Simulation summary

crystal & symmetry & system & functional & remark & result \\
\hline
β-LiAl & Fd-3m & under biaxial strain of +2.25% in the (110) plane & HSE12 & doubtful: the k-mesh, or the interpolation on it, may be too coarse & N(E) within ~0.2 eV of EF 0.109 states/eV per atom \\
Cr3Si-type Nb3Rh & - & - & MS2 & - & N(E) within ~0.2 eV of EF 0.714 states/eV per atom \\
BeCdSi2As4 & I-4 & - & TPSSh & - & calculated lowest direct band-gap energy E_dir 1.796 eV \\
Rb2InBiI6 & R3 & at 4 GPa & DSH & - & calculated band gap 1.9 eV \\
ZnCdGeSiAs4 & I-4 & - & HSE06 & - & formation energy per atom -0.2 eV per atom \\
PbCd4Te4Se & Imm2 & - & DD-r2SCANH & - & calculated band gap 2.1 eV \\
Fe4HfSi3 & P4/mmm & - & r2SCAN & without LO-TO splitting & ω_max(Γ) 453 cm-1 \\
Ge3SnSeTe3 & P4/mmm & - & PET-OMAD-S (machine-learned potential) & - & atomic volume 26 Å³ per atom \\
ordered CaI0.5Cl1.5 & Cm & - & r2SCAN+D3(BJ) & - & average distance d_avg from I to the 3 nearest atoms 3.106 angstrom; average distance d_avg from Cl to the 3 nearest atoms 2.751 angstrom \\
CaLaNi & I4mm & - & rMS-RPBEl & doubtful & Fermi-surface average of vF 2.738 10⁵ m/s \\
AgZnGe & F-43m & - & r2SCAN+SOC & - & N(E) within ~0.2 eV of EF 0.320 states/eV per atom; Fermi-surface average of vF 10.91 10⁵ m/s \\
ZnInF6 & R-3 & applied [0001]–[1-100] shear of +1.8% & HSE06 & - & lowest optical-branch frequency at the BZ center (negative for an imaginary mode) 42.25 cm-1 \\
GaAlB2N4 & Pm & - & PBEsol & - & polarization-averaged long-wavelength refractive index 2.268 \\
MgMnNi4Au2N2 & I4/mmm & under biaxial strain of -3% in the (100) plane & HSE03 & not the ground state; doubtful & energy difference ΔE with respect to the unstrained lattice 20.01 meV/atom; avg. in-plane stress (+ = tension) -8.964 GPa \\
ZnCdGeSe4 & I-4 & - & PBEsol & - & ε∞ (isotropic average) 7.636; polarization-averaged long-wavelength refractive index 2.763 \\
ZrNb2N3 & P-6m2 & - & HSE06 & - & calculated band gap 0.0 eV \\